stibnite Sb2S3 (Pnma), Br on S's site, on the 4c site with 3 Sb neighbours at a mean 2.75 Å
functional: DD-RSH-CAM
remark: this method missed its lab check
highest stable charge: 1 e
lowest stable charge: -1 e

ZnSe (zinc(II) selenide), O interstitial (O_i)
functional: DD-RSH-CAM
remark: a lower state may be missing; this method missed its lab check
highest stable charge: 1 e

Ge4SSe3 (P-1), H incorporated on the S sublattice (H_S), atomically ordered alloy
functional: DD-RSH-CAM
remark: this method missed its lab check
highest stable charge: 1 e
lowest stable charge: -1 e

AlInP2 (P-4m2), Pd incorporated on the In sublattice (Pd_In)
functional: DD-RSH-CAM
highest stable charge: 1 e
lowest stable charge: -2 e